{"compound": "monoclinic SnHf3Se8", "space_group": "No. 3", "method": "HSE", "remark": "doubtful", "theoretical band gap [eV]": 0.32}
{"compound": "orthorhombic Au2ZnSiS4", "space_group": "No. 31", "method": "GGA-PBEsol", "theoretical smallest direct gap [eV]": 1.423}
{"compound": "tetragonal BiSn2In2Sb", "space_group": "No. 115", "method": "r²SCAN", "volume [Å³/atom]": 33.0}
{"compound": "tetragonal InAgGeSe4", "space_group": "No. 82", "observed": "InAgGeSe4 (tetragonal): band gap 1.58 eV", "method": "HSE", "theoretical band gap [eV]": 1.91}